Computed values

Br8La6Te (No. 148) was studied in r2SCAN+rVV10, where its states at Fermi level with spin-orbit coupling equals 0.49 per eV per atom.
Within DFT-r2SCAN, Mg2Tl (No. 189) is found to have a states at Fermi level with spin-orbit coupling of 0.34 per eV per atom.
Au2CIrLa8 (No. 2) was studied in DFT-r2SCAN, where its states at Fermi level with spin-orbit coupling equals 0.89 per eV per atom.
Within r2SCAN+rVV10, InTe5Y6 (No. 12) is found to have a states at Fermi level with spin-orbit coupling of 0.42 per eV per atom.
Within DFT-r2SCAN, CaSn (No. 63) is found to have a states at Fermi level with spin-orbit coupling of 0.39 per eV per atom.
K3S4Tl2 (No. 15) was studied in r2SCAN+rVV10, where its states at Fermi level with spin-orbit coupling equals 0.48 per eV per atom.
BaLaPt2Zn2 (No. 164) was studied in DFT-r2SCAN, where its states at Fermi level with spin-orbit coupling equals 0.67 per eV per atom.
Within DFT-r2SCAN, NPtTa3 (No. 63) is found to have a states at Fermi level with spin-orbit coupling of 0.54 per eV per atom and a cohesive energy with spin-orbit coupling of 7.34 eV/atom.